First-principles data

Formula, Space group, Functional, Result
Mn3PdFe3, R3, PET-OMat-S (machine-learned potential), formation enthalpy 0.08 eV per atom
HfZrCN, P4/mmm, GGA-PBEsol, Debye temperature (elastic) 628.2 K
TaNbCSi, Pmm2, GGA-PBE, formation enthalpy -0.21 eV per atom
MoWP2As2, Cm, AM05, N(E) within ~0.2 eV of EF 0.184 states/eV per atom